Task: estimate the HISS result for a neutral Pd monovacancy (V_Pd) in hexagonal CaPdNi3B (P6/mmm) (36-atom host supercell).
Answer: average DOS within approximately ±0.4 eV of the Fermi level 0.257 states/eV per atom

Task: estimate the GGA-PBEsol result for LaYSbO2 (I4mm).
Answer: average DOS within approximately ±0.4 eV of the Fermi level 0.161 states/eV per atom

Task: estimate the HSE result for a neutral Nb monovacancy (V_Nb) in orthorhombic Nb2WSi6 (C222) (36-atom host supercell).
Answer: average DOS within approximately ±0.4 eV of the Fermi level 0.215 states/eV per atom

Q: What does GGA-PBEsol give for As-site Si (Si_As) in tetragonal Ag2ZnAsS4 (I-4) (1-in-4 replacement)?
A: The average DOS within approximately ±0.4 eV of the Fermi level is 0.235 states/eV per atom.

Task: estimate the vdW-DF3-opt1 result for La4CuO7 (C2/m).
Answer: average DOS within approximately ±0.4 eV of the Fermi level 0.061 states/eV per atom

Q: What does HSE give for a neutral N-on-Cu antisite defect (N_Cu) in tetragonal Ca2CuN2 (I4/mmm) (25-atom host supercell) (remark: doubtful: the average over energy may be far from the value at the Fermi level itself, and can even change the other way)?
A: The average DOS within approximately ±0.4 eV of the Fermi level is 0.295 states/eV per atom.

Q: What does HSE give for a neutral Al monovacancy (V_Al) in rhombohedral Sc2Mn3Al (R-3m) (24-atom host supercell)?
A: The average DOS within approximately ±0.4 eV of the Fermi level is 0.538 states/eV per atom.

Task: estimate the r²SCAN result for MgHf2Pd9 (P4/mmm).
Answer: average DOS within approximately ±0.4 eV of the Fermi level 0.487 states/eV per atom

Q: What does DFT-LDA give for C substituting for Se in Zr3Se2 (I4/mmm) (6.25% C)?
A: The average DOS within approximately ±0.4 eV of the Fermi level is 0.617 states/eV per atom.

Q: What does HSE give for LaRhSi2 (C2/c)?
A: The average DOS within approximately ±0.4 eV of the Fermi level is 0.410 states/eV per atom.

Q: What does r²SCAN give for tetragonal ordered Hf0.5Ti0.5Al (P4/mmm)?
A: The average DOS within approximately ±0.4 eV of the Fermi level is 0.730 states/eV per atom.

Task: estimate the r2SCAN+rVV10 result for As substituting for Te (site 1 of 4) in TiMoTe4 (P-3m1) (1 in 24).
Answer: average DOS within approximately ±0.4 eV of the Fermi level 0.325 states/eV per atom